First-principles data

1. pristine RuAl (110) facet, surface Ru atom (bonded to 6 Al and 4 Ru, and to 2 C and Co of the adsorbate; 0.1 Å above the adsorbate-free surface's top heavy atom) beside reacted dicobalt hexacarbonyl tert-butylacetylene (split into C10H9Co2O4 (on Al and Ru), 2 × CO (on Ru) and H (on Ru)), coverage = 1.00/nm2: r²SCAN ΔSCF on r²SCAN+rVV10 geometries (remark: its lab check passed, but had no case like this; other products may be lower) Ru 3d5/2 binding energy shift relative to the substrate peak 0.71 eV, initial-state term of ΔEB(Ru 3d5/2) relative to the substrate line 0.62 eV, core-hole screening contribution to the Ru 3d5/2 BE shift relative to the substrate signal 0.09 eV